Q: What does LAK on r2SCAN geometries give for an O atom (bonded to 1 Ga and 3 Zn; 3.20 Å from the defect) at an O vacancy (charge +2; the missing O was bonded to 1 Ga and 3 Zn; nearest metals Zn at 2.3 Å, Zn at 2.5 Å, Zn at 2.6 Å, Ga at 2.8 Å and Zn at 3.2 Å) in non-crystalline In–Ga–Zn oxide with [In]:[Ga]:[Zn] = 1:3:6 (remark: such values missed their lab check; a learned potential made the glass; includes a lasting rearrangement of the glass)?
A: The ¹⁷O NMR quadrupolar coupling parameter C_Q is -1.85 MHz.

Q: What does r2SCAN+rVV10 give for polar orthorhombic (Pca21) ZrO₂ with Ga on 6.25% of the cation sites and compensating vacancies on 1.56% of the O sites ((111) film at +1% biaxial strain, one quasi-random Zr30Ga2O63 cell, uniform polarization reversal with the polar and spacer layers swapping roles) (remark: not checked against measurements)?
A: The activation barrier for ferroelectric switching is 29.1 meV per formula unit, the energy of the switched state relative to the initial state, with the dopant sites unchanged is 24.1 meV per formula unit, the c-axis spontaneous polarization, half the polarization change on switching is 40.8 μC cm⁻² and the spontaneous polarisation normal to the film surface, P_s,⊥ is 23.5 μC cm⁻².

Task: estimate the r2SCAN+rVV10 with HSE06 band edges result for the point defect I_As in Al₄Sb₃As (space group #215) (an ordered alloy, in the growth that favours it most, with chemical potentials relative to the elements of -1.06 eV for I and -1.22 eV for As) (remark: not converged with the cell's size; not checked against measurements).
Answer: defect formation energy ΔH_D,q (q = +2, E_F = E_V) 0.16 eV, defect formation energy ΔH_D,q (q = +1, E_F = E_V) 1.32 eV, defect formation energy ΔH_D,q (q = 0, E_F = E_V) 2.64 eV and formation energy for E_F in the middle of the band gap 1.58 eV

Q: What does rev-vdW-DF2 give for In_4 supported on CH₃-passivated Si(111), every top-layer Si atom capped by a single CH₃ (lowest form found, unreacted with the surface) (remark: the same calculation in r2SCAN+rVV10 missed its lab check)?
A: The −E_form per atom of the adsorbed cluster, relative to isolated adatoms (positive = stable) is 1.10 eV, the single-atom removal energy, referenced to an isolated adatom on the surface is 1.82 eV, the per-atom atomisation energy of the adsorbed cluster into gas-phase atoms, leaving the clean slab is 1.35 eV and the energy cost of dividing into two surface-bound clusters with 2 and 2 atoms is 1.93 eV.

Task: estimate the rev-vdW-DF2//r2SCAN+rVV10 result for the ligand transfer F* + BBr3 → Br* + BFBr2, which hands Br to a top In atom (originally bonded to 6 F) on InF₃ (011̄2) surface (1.17 nm² cell) (remark: r2SCAN+rVV10 missed its lab check on barriers; no saddle was found).
Answer: barrier height measured from the adsorbed state 0.31 eV

Task: estimate the HSE06 ΔSCF on r2SCAN+rVV10 geometries result for a surface O atom (bonded to 2 Hf, and to O of the adsorbate; level with the adsorbate-free surface's top heavy atom) beside adsorbed atomic O on (001) facet of monoclinic-phase HfO₂, fluorinated to 7.6 bridging F per nm² (coverage 0.95 per nm²) (remark: its lab check passed, but had no case like this; one of several forms of this termination; the surface is metastable, as it has a lower form; less sure, as electrons probably drifted into a level that the hole pulls down).
Answer: O 1s binding energy (referenced to the vacuum level of the adsorbate-free surface, calibrated to one measured line) 538.36 eV and ΔE_B(O 1s) relative to the substrate line 1.88 eV

Task: estimate the DFT-PBEsol result for the band of the umbrella of CH3 bonded to O (one mode per cell) at the reacting site before the step OMe* → O* + CH3* (earlier: OMe is adsorbed alone) on bare Mo(110) (1.1 nm² cell) (remark: such values missed their lab check in r2SCAN+rVV10).
Answer: band position (harmonic approximation) 1378 1/cm

Task: estimate the r2SCAN ΔSCF on HSE06 geometries result for an O atom (bonded to 1 H at 0.97 Å, 1 Al at 1.81 Å, 1 Ga at 2.13 Å and 1 Zn at 2.22 Å; bonded to the added H; 0.3 Å into the amorphous InGa3Zn2O8 from the interface) at interstitial H (charge +1; 0.9 Å into the amorphous InGa3Zn2O8 from the interface) in a stack of all-amorphous Al₂O₃-on-InGa₃Zn₂O₈ stack (remark: atoms' shifts narrowly missed their lab check; one small model of the interface).
Answer: O 1s chemical shift relative to the same atom in the absence of the defect 2.16 eV

Q: What does binary-encounter-Bethe (BEB) theory on G0W0 levels//ωB97X-D3(BJ) give for gaseous SeO2Br (name: bromodioxoselenium) (remark: this method missed its lab check)?
A: The peak electron-impact TICS is 10.3 Å².

Q: What does DFT-PBEsol give for Ca/Nb co-substituted GaN in the layered hexagonal phase, kept flat, with cation-site fractions of 16.7% and 8.33%, respectively (stress-free, one quasi-random Ga36Ca8Nb4N48 cell) (remark: not checked against measurements)?
A: The a lattice parameter is 3.465 Å and the c is 4.628 Å.

Q: What does r2SCAN+rVV10 give for initially clean cubic TaN(100) after adsorption of 5.2 O atoms per nm² (0.77 nm² cell) (remark: a rebuilt layer, which a real surface needn't reach; the starting surface has a lower form)?
A: The Φ is 4.49 eV.

Task: estimate the DFT-r2SCAN result for the point defect Zn_Si in NiSi₂ (space group #225) (remark: not checked against measurements).
Answer: defect formation energy of dissolved Zn, chemical potentials fixed by bulk Zn and bulk Si -0.61 eV

Task: estimate the DFT-r2SCAN result for an O atom (bonded to 3 Ga; 2.66 Å from the defect) at interstitial H (charge -1; as H on metal; nearest metals Ga at 1.5 Å, Ga at 3.0 Å, Ga at 3.0 Å, Ga at 3.2 Å and Ga at 3.3 Å) in amorphous In-Ga oxide (In:Ga = 1:5) (remark: such values missed their lab check; a learned potential made the glass; usually not the lowest form at this charge).
Answer: ¹⁷O NMR quadrupolar coupling parameter C_Q 7.20 MHz and η_Q 0.24

Task: estimate the DFT-HSE06 result for a manganese atom occupying an yttrium lattice site in bixbyite yttrium oxide (charge -1, spin 5/2, on the Y site with 6 O at a mean 2.28 Å, about S6 symmetry, nucleus: Mn with 6 O at 2.30 Å, part of the defect and with the most spin).
Answer: spin density integrated over the atom's Voronoi cell 4.718 electrons, integrated s spin density inside the atomic PAW sphere 0.021 electrons, integrated p spin density inside the atomic PAW sphere 0.017 electrons and d contribution to the site's PAW-sphere spin magnetisation 4.564 electrons

Q: What does harmonic transition-state theory on r2SCAN+rVV10//rev-vdW-DF2 give for bond scission in adsorbed SiH₃CH₂CHCH₂ yielding SiH₂CH₂CHCH₂* + H* on the Ni/Si termination of NiSi(010) (Miller indices for b < a < c) (remark: the same calculation in rev-vdW-DF2 missed its lab check on barriers)?
A: The lg(k_fwd/s⁻¹) at 200 °C is 11.6, the lg(k_fwd/s⁻¹) at 300 °C is 11.9, the lg(k_fwd/s⁻¹) at 400 °C is 12.1, the log10 of the reverse rate constant in s⁻¹ at 300 °C, per site at unit coverages is 8.4 and the base-10 logarithm of the reactive sticking coefficient at 300 °C is 0.0.

Q: What does rev-vdW-DF2 give for O at a subsurface interstitial site of Al-terminated Al₃Ti(110) (the most weakly bound atom of an adsorbed layer of 5.7 O atoms/nm² (4 per cell), with the others left on the surface, most stable site 2.15 to 5 Å deep)?
A: The maximum displacement of a substrate atom due to all O atoms in the supercell is 0.46 Å and the total host strain energy E_strain from all O atoms in the cell is 1.25 eV.

Task: estimate the optB88-vdW//rev-vdW-DF2 result for the reaction Ir(MeCp)(cod)* + O* → Ir(cod)* + cyclo[C(CH3)(O)CHCHCHCH]* on Ir(111) precovered with 5.0 O per nm² (1.61 nm² cell, cod: 1,5-cyclooctadiene) (remark: the same calculation in rev-vdW-DF2 missed its lab check on clean surfaces' barriers; the barrier may be too high, as the path starts above the reactants' lowest state; the path may rise further; only an estimate, as no saddle converged).
Answer: reaction barrier referenced to the separately adsorbed reactants 2.23 eV

Task: estimate the r2SCAN-D4//ωB97X-D3(BJ) result for the product complex of the gas-phase ligand exchange Cu(iPr-amd) + BCl3 → CuCl + BCl2N(C(CH3)(NCH(CH3)2))(CH(CH3)2) (singlet; iPr-amd: N,N'-diisopropylacetamidinate) (remark: not checked against measurements).
Answer: 298 K enthalpy referenced to the isolated reactants -288.3 kJ/mol

Q: What does HISS give for H interstitial in amorphous In-W-O (In:W = 5:1) (mean over sites) (remark: a learned potential made the glass; not checked against measurements; in r2SCAN it would probably ionise first at some sites)?
A: The minimum one-step migration barrier of H from a metal cation to a lattice oxygen, giving OH, in the -1 charge state is 1.17 eV and the lowest elementary-step migration energy of metal-bound H to another metal, charge -1 is 0.69 eV.

Q: What does r2SCAN-D4/SMD//B3LYP-D4 give for the reaction of HF with Si(NH₂)₃–NHBH₂ (model compound for SiBN) that cleaves the Si–N linkage in aqueous solution (3 further explicit waters, etchant at 1 mol/L, associative path) (remark: this method missed its lab check; the change with temperature is unreliable; probably overstates the barrier, as another protonated group would leave first; ωB97M-V's Si-N barriers are far below those from measured etch rates)?
A: The log10 of the per-bond transition state theory rate in s⁻¹ at 80 °C in 1 M etchant is 0.2.

Task: estimate the rev-vdW-DF2//r2SCAN+rVV10 result for the reaction Ga* + 3 F* + HBr(g) → GaF2Br(g) + HF(g) at the added Ga atom (originally bonded to 6 F) on GaF₃(011̄2) carrying one additional GaF₃ formula unit (2.01 nm² cell) (remark: r2SCAN+rVV10 missed its lab check on which materials etch).
Answer: overall reaction energy per removed atom 1.60 eV

Task: estimate the RPBE result for Mg at the Cu(111)/B1-TaN(111) CSL interface (Ta termination) (one solute atom per 0.72 nm², matched at 13:9 surface cells, rotated by 13.9°, TaN strained by -2.3% and -2.3%) (remark: not checked against measurements; an idealized interface, with no sites tried inside the TaN; the partner has distorted).
Answer: lowest segregation energy, referenced to a substitutional site in bulk Cu (negative values favour segregation) -0.20 eV

Task: estimate the B3LYP-D4/C-PCM result for the aqueous cleavage of the Ga-O bond of Ga(OH)2(H2O)-OSn(OH)3 (a cluster model of an oxide of In, Ga, Zn or Sn, such as IGZO or ITO) by acid hydrolysis with H3O⁺ (3 further explicit waters, etchant at 1 mol/L, hydrolysis) (remark: this method missed its lab check; a structure keeps a stray imaginary mode; the metal has fewer neighbors than in many solids, so may react far more easily than its film; the metal may hold too few waters; ωB97M-V's barriers on metals are below measured ones; forms with a further bridge, which can be much lower, were left out).
Answer: G(top) − G(bottom) at 25 °C for the two points that set the ωB97M-V barrier 51.9 kJ/mol

Q: What does harmonic transition-state theory on rev-vdW-DF2 give for the reaction ScCp2* + AlH3Cl* → ScHCp2* + AlH2Cl* on Al/Sc-terminated Al3Sc(111) (remark: this method missed its lab check on barriers; an adsorbate's ring lies on the surface, and has nearly left its metal; only an estimate, as no saddle converged)?
A: The log10 of the reverse rate constant in s⁻¹ at 300 °C, per site at unit coverages is 8.2.